Computed values

compound	space group	case	functional	remark	result
Fe5ZrSc4	No. 123	at 6 GPa	DFT-PBEsol	-	density of states within about 0.2 eV of the Fermi level 1.195 states/eV per atom; largest spin moment on one atom 0.890 μB
Y2GeC	No. 194	-	r²SCAN+SOC	-	density of states within about 0.2 eV of the Fermi level 0.195 states/eV per atom
MoTaHfS6	No. 146	-	r²SCAN+rVV10	-	density of states within about 0.2 eV of the Fermi level 0.135 states/eV per atom; spin polarisation near the Fermi level 38.03 %; largest spin moment on one atom 1.889 μB
CuIrRuNb	No. 47	-1.2% biaxial strain in the (001) plane	WC	-	density of states within about 0.2 eV of the Fermi level 0.919 states/eV per atom; mean Fermi velocity 2.810 10⁵ m/s
Pt2RuTiSi5	No. 156	-	WC	-	density of states within about 0.2 eV of the Fermi level 0.363 states/eV per atom
Rh2Mn2Ba2As3P	No. 5	at 4.5 GPa	DFT-PBEsol	-	density of states within about 0.2 eV of the Fermi level 0.537 states/eV per atom
Mo5Al2C3	R-3m	on the lattice of V5Al2C3	DFT-PBEsol	-	density of states within about 0.2 eV of the Fermi level 0.601 states/eV per atom
Ge3C2	No. 119	on the lattice of Si3C2	DFT-r2SCAN	doubtful	density of states within about 0.2 eV of the Fermi level 0.403 states/eV per atom
Sn4CuAg2Co	No. 156	-	MVS	-	density of states within about 0.2 eV of the Fermi level 0.386 states/eV per atom
Si3Se4	No. 12	-	DFT-HSE06	-	density of states within about 0.2 eV of the Fermi level 0.255 states/eV per atom
B19 IrW	No. 51	-	DFT-HSE06	-	density of states within about 0.2 eV of the Fermi level 0.488 states/eV per atom; mean Fermi velocity 6.473 10⁵ m/s; shear modulus (Hill average) 202.2 GPa; Young's modulus (Hill average) 514.2 GPa; Poisson's ratio (Hill average) 0.271; longitudinal speed of sound in a polycrystal 5.511 km/s
BiAu3Te4	No. 139	-	DFT-HSE06	doubtful	density of states within about 0.2 eV of the Fermi level 0.441 states/eV per atom
SnNb2S6	No. 12	-	HSE12s+SOC	-	density of states within about 0.2 eV of the Fermi level 0.352 states/eV per atom
oxygen (O)	No. 139	at 6 GPa	r²SCAN+D3(BJ)	-	density of states within about 0.2 eV of the Fermi level 0.345 states/eV per atom; mean Fermi velocity 6.152 10⁵ m/s
Pb2SO	No. 51	-	DFT (LDA)	-	density of states within about 0.2 eV of the Fermi level 0.060 states/eV per atom
SrAuAs	P-6m2	+2.4% biaxial strain in the (0001) plane, other dimensions held	LDA (VWN)	-	density of states within about 0.2 eV of the Fermi level 0.206 states/eV per atom; mean Fermi velocity 3.660 10⁵ m/s
Sc5Sb	Cmmm	at 1 GPa	DFT-r2SCAN	-	density of states within about 0.2 eV of the Fermi level 1.499 states/eV per atom
YPd5Se	P4/mmm	on the lattice of YPd5Te	BEEF-vdW	-	density of states within about 0.2 eV of the Fermi level 0.589 states/eV per atom
FeSc2Mg	No. 123	-1% biaxial strain in the (001) plane	DFT-HSE06	-	density of states within about 0.2 eV of the Fermi level 0.160 states/eV per atom; energy relative to the unstrained cell 2.060 meV/atom; mean in-plane stress, positive in tension -1.627 GPa
Cu5Ge	C2/m	-3.6% biaxial strain in the (100) plane, other dimensions held	DFT-r2SCAN	-	density of states within about 0.2 eV of the Fermi level 0.265 states/eV per atom; mean in-plane stress, positive in tension -15.39 GPa
Sc3Cu4	I4/mmm	+0.8% biaxial strain in the (001) plane	DFT-HSE06	-	density of states within about 0.2 eV of the Fermi level 0.382 states/eV per atom; spin polarisation near the Fermi level 17.95 %; largest spin moment on one atom 0.323 μB; energy relative to the unstrained cell 0.881 meV/atom; mean in-plane stress, positive in tension 0.981 GPa
VKHFCl2	No. 47	-	TASK	-	density of states within about 0.2 eV of the Fermi level 0.344 states/eV per atom; spin polarisation near the Fermi level 100 %; largest spin moment on one atom 2.017 μB
trimanganese silicide (Mn3Si)	No. 223	-	WC	doubtful	density of states within about 0.2 eV of the Fermi level 1.457 states/eV per atom
WMoIrCu	Pmm2	-	rSCAN	-	density of states within about 0.2 eV of the Fermi level 0.648 states/eV per atom; mean Fermi velocity 4.248 10⁵ m/s
NiGe3S4	No. 47	-	DFT-PBEsol	-	density of states within about 0.2 eV of the Fermi level 0.489 states/eV per atom; spin polarisation near the Fermi level -1.19 %; largest spin moment on one atom 0.079 μB
Ni2Co3Ba	No. 191	-	DFT-HSE06	doubtful: the cell isn't fully relaxed	density of states within about 0.2 eV of the Fermi level 0.334 states/eV per atom; spin polarisation near the Fermi level -41.25 %; largest spin moment on one atom 2.083 μB
ZnCo2Lu3	No. 123	on the lattice of Y3Co2Zn	LDA+U	-	density of states within about 0.2 eV of the Fermi level 0.755 states/eV per atom; largest spin moment on one atom 0.000 μB
Co2Ag2In3Sb3	No. 156	-	DFT-r2SCAN	-	density of states within about 0.2 eV of the Fermi level 0.500 states/eV per atom; shear modulus (Hill average) 23.76 GPa; Young's modulus (Hill average) 64.47 GPa; elastic constant C11 110.5 GPa; elastic constant C12 72.82 GPa; elastic constant C13 57.64 GPa
In3Ag3Y2Gd	No. 38	+1% biaxial strain in the (001) plane, other dimensions held	DFT-r2SCAN	-	density of states within about 0.2 eV of the Fermi level 0.418 states/eV per atom; spin polarisation near the Fermi level -7.72 %; largest spin moment on one atom 6.872 μB
Hf4MnFe3	P4/mmm	at 4 GPa	revTPSS	-	density of states within about 0.2 eV of the Fermi level 0.472 states/eV per atom; spin polarisation near the Fermi level -32.84 %; largest spin moment on one atom 0.371 μB
La2Sc2HfZrPt4	C222	-	AM05	-	density of states within about 0.2 eV of the Fermi level 0.839 states/eV per atom
Nb2WS3Se3	No. 156	-	DFT (LDA)	-	density of states within about 0.2 eV of the Fermi level 0.556 states/eV per atom